PBEsol gives a film, in (101) orientation, of MoCo (around 8 Å thick, {111} surface in the parent cubic setting, substitutional Ni on the outermost Co sites) a mean distance to the nearest neighbour of 2.530 Å, a height between the outermost atoms of 6.336 Å and a distance from a replaced site to the nearest atom of the rest of the film of 2.531 Å. PBE predicts that the (11-20) facet of FeCoNi (space group P3m1) (6.3 Å thick film) has a mean distance to the nearest neighbour of 2.400 Å, a distance between the film's outermost nuclei of 5.000 Å and a shortest distance between two atoms of 2.336 Å. PBEsol predicts that the (001) surface of rock-salt LuS (space group Fm-3m) (10.6 Å film) has a mean distance to the nearest neighbour of 2.606 Å, a distance between the film's outermost nuclei of 8.333 Å and a shortest distance between two atoms of 2.542 Å. PBE predicts that the (110) facet of sinoite (disilicon dinitride oxide) (4.7 Å thick film) has a mean distance to the nearest neighbour of 1.642 Å, a distance between the film's outermost nuclei of 3.116 Å and a shortest distance between two atoms of 1.613 Å. PBE predicts that the (110) facet of β-LiPb (space group Pm-3m) (22.7 Å thick film) has a mean distance to the nearest neighbour of 3.053 Å, a distance between the film's outermost nuclei of 20.18 Å and a shortest distance between two atoms of 3.006 Å. PBE predicts that the (010) facet of TaNbAsP (space group Pc) (9.6 Å thick film) has a mean distance to the nearest neighbour of 2.515 Å, a distance between the film's outermost nuclei of 8.918 Å and a shortest distance between two atoms of 2.388 Å. PBE gives a film, in (001) orientation, of PtGa (thickness of about 8 Å, with substitution of the outermost Pt by Al) a mean distance to the nearest neighbour of 2.568 Å, a height between the outermost atoms of 5.901 Å and a distance from a replaced site to the nearest atom of the rest of the film of 2.614 Å. PBEsol predicts that the (110) surface of SnGeO4 (space group I41md) (6.9 Å film) has a mean distance to the nearest neighbour of 1.897 Å, a distance between the film's outermost nuclei of 6.644 Å and a shortest distance between two atoms of 1.823 Å. PBE gives the (110) facet of chalcopyrite copper gallium sulfide (space group I-42d) (5.7 Å thick film) a mean distance to the nearest neighbour of 2.266 Å, a distance between the film's outermost nuclei of 4.358 Å and a shortest distance between two atoms of 2.227 Å. PBEsol gives the (110) surface of ZrTiN2 (space group P4/mmm) (8.8 Å film) a mean distance to the nearest neighbour of 2.112 Å, a distance between the film's outermost nuclei of 6.763 Å and a shortest distance between two atoms of 2.000 Å. PBE predicts that the (11-20) facet of Sn4GeSeTe4 (space group R3m) (8.8 Å thick film) has a mean distance to the nearest neighbour of 2.886 Å, a distance between the film's outermost nuclei of 6.927 Å and a shortest distance between two atoms of 2.592 Å. PBEsol gives the (010) facet of Ti2N2O (space group Cmc2_1) (9.0 Å thick film) a mean distance to the nearest neighbour of 1.810 Å, a distance between the film's outermost nuclei of 8.722 Å and a shortest distance between two atoms of 1.750 Å.